Calculated properties

crystal, space group, case, theory, remark, result
β-LiAl, -, -, RPBE, not checked against measurements, product ρλ of resistivity and mean free path (constant mean free path) 32.1 ×10⁻¹⁶ Ω m²
Sc3RuC4, C2/m, "structure optimized with r2SCAN, axes chosen so that a > c > b", DFT-PBEsol, -, "product ρλ of resistivity and mean free path (constant mean free path, from the conductivity's mean over directions) 25.2 ×10⁻¹⁶ Ω m²"
D024 TiNi3, -, r²SCAN geometry, hybrid DFT (HSE06), -, "product ρλ of resistivity and mean free path (constant mean free path, along a) 50.0 ×10⁻¹⁶ Ω m²; product ρλ of resistivity and mean free path (constant mean free path, along c) 29.3 ×10⁻¹⁶ Ω m²; product ρλ of resistivity and mean free path (constant mean free path, from the conductivity's mean over directions) 40.5 ×10⁻¹⁶ Ω m²"
Na2Ca2Ta3O10, I4/mmm, r²SCAN geometry, hybrid DFT (HSE06), -, "product ρλ of resistivity and mean free path (constant mean free path, along a) 33.4 ×10⁻¹⁶ Ω m²; product ρλ of resistivity and mean free path (constant mean free path, along c) 1.63e+06 ×10⁻¹⁶ Ω m²; product ρλ of resistivity and mean free path (constant mean free path, from the conductivity's mean over directions) 50.1 ×10⁻¹⁶ Ω m²"
Ca5Au3, I4/mcm, r²SCAN geometry, DFT (r2SCAN), -, "product ρλ of resistivity and mean free path (constant mean free path, along a) 23.0 ×10⁻¹⁶ Ω m²; product ρλ of resistivity and mean free path (constant mean free path, along c) 25.6 ×10⁻¹⁶ Ω m²; product ρλ of resistivity and mean free path (constant mean free path, from the conductivity's mean over directions) 23.8 ×10⁻¹⁶ Ω m²"
pašavaite (Pd3Pb2Te2), -, "after r2SCAN structural relaxation, unit cell with a < c < b", DFT (r2SCAN), -, "product ρλ of resistivity and mean free path (constant mean free path, along a) 30.3 ×10⁻¹⁶ Ω m²; product ρλ of resistivity and mean free path (constant mean free path, along b) 27.9 ×10⁻¹⁶ Ω m²; product ρλ of resistivity and mean free path (constant mean free path, along c) 52.1 ×10⁻¹⁶ Ω m²; product ρλ of resistivity and mean free path (constant mean free path, from the conductivity's mean over directions) 34.1 ×10⁻¹⁶ Ω m²"
LaCuSb2, P4/nmm, r2SCAN structure, DFT-PBEsol, "without dispersion, so weakly bound layers or chains may lie too far apart", "product ρλ of resistivity and mean free path (constant mean free path, along a) 15.1 ×10⁻¹⁶ Ω m²; product ρλ of resistivity and mean free path (constant mean free path, along c) 107 ×10⁻¹⁶ Ω m²; product ρλ of resistivity and mean free path (constant mean free path, from the conductivity's mean over directions) 21.2 ×10⁻¹⁶ Ω m²"
Nb5Pd4As4, I4/m, r²SCAN geometry, DFT (r2SCAN), -, "product ρλ of resistivity and mean free path (constant mean free path, along a) 28.8 ×10⁻¹⁶ Ω m²; product ρλ of resistivity and mean free path (constant mean free path, along c) 21.4 ×10⁻¹⁶ Ω m²; product ρλ of resistivity and mean free path (constant mean free path, from the conductivity's mean over directions) 25.8 ×10⁻¹⁶ Ω m²"
ScCuSi, P-62m, r²SCAN geometry, hybrid DFT (HSE06), -, "product ρλ of resistivity and mean free path (constant mean free path, along a) 70.7 ×10⁻¹⁶ Ω m²; product ρλ of resistivity and mean free path (constant mean free path, along c) 29.7 ×10⁻¹⁶ Ω m²; product ρλ of resistivity and mean free path (constant mean free path, from the conductivity's mean over directions) 48.4 ×10⁻¹⁶ Ω m²"
Nb, Im-3m, -, TASK, not checked against measurements, product ρλ of resistivity and mean free path (constant mean free path) 3.96 ×10⁻¹⁶ Ω m²
SrAg5, P6/mmm, -, TASK, not checked against measurements, "product ρλ of resistivity and mean free path (constant mean free path, along a) 16.9 ×10⁻¹⁶ Ω m²; product ρλ of resistivity and mean free path (constant mean free path, along c) 8.09 ×10⁻¹⁶ Ω m²; product ρλ of resistivity and mean free path (constant mean free path, averaged over directions) 12.4 ×10⁻¹⁶ Ω m²"
L12 LuGa3, -, -, RPBE, not checked against measurements, product ρλ of resistivity and mean free path (constant mean free path) 9.47 ×10⁻¹⁶ Ω m²
Ba3Ir4Ge16, I4/mmm, r²SCAN geometry, hybrid DFT (HSE06), -, "product ρλ of resistivity and mean free path (constant mean free path, along a) 21.7 ×10⁻¹⁶ Ω m²; product ρλ of resistivity and mean free path (constant mean free path, along c) 29.4 ×10⁻¹⁶ Ω m²; product ρλ of resistivity and mean free path (constant mean free path, from the conductivity's mean over directions) 23.7 ×10⁻¹⁶ Ω m²"
CsCl-type ZrRu, -, r²SCAN geometry, r2SCAN+SOC, -, product ρλ of resistivity and mean free path (constant mean free path) 17.5 ×10⁻¹⁶ Ω m²
SrPd2Ge2, I4/mmm, r²SCAN geometry, hybrid DFT (HSE06), -, "product ρλ of resistivity and mean free path (constant mean free path, along a) 11.0 ×10⁻¹⁶ Ω m²; product ρλ of resistivity and mean free path (constant mean free path, along c) 11.7 ×10⁻¹⁶ Ω m²; product ρλ of resistivity and mean free path (constant mean free path, from the conductivity's mean over directions) 11.2 ×10⁻¹⁶ Ω m²"
TiPt8, I4/mmm, -, hybrid DFT (HSE06), "not checked against measurements; this method has a lower state, which isn't used", "product ρλ of resistivity and mean free path (constant mean free path, along a) 8.16 ×10⁻¹⁶ Ω m²; product ρλ of resistivity and mean free path (constant mean free path, along c) 7.16 ×10⁻¹⁶ Ω m²; product ρλ of resistivity and mean free path (constant mean free path, averaged over directions) 7.79 ×10⁻¹⁶ Ω m²"